Simulation summary

Si [Fd-3m], ordered alloy with As on 1 of 8 Si sites, neutral Si7As cell of symmetry P-43m, in tension along [111], other stresses relaxed / DFT (r2SCAN) / bond distance r_Si–As (bond with the largest elongation, ε_tensile = 0%) 2.439 Å / bond distance r_Si–As (bond with the largest elongation, ε_tensile = 1%) 2.453 Å / bond distance r_Si–As (bond with the largest elongation, ε_tensile = 2.5%) 2.475 Å / bond distance r_Si–As (bond with the largest elongation, ε_tensile = 5%) 2.520 Å / bond distance r_Si–As (bond with the largest elongation, ε_tensile = 7.5%) 2.583 Å / bond distance r_Si–As (bond with the largest elongation, ε_tensile = 10%) 2.665 Å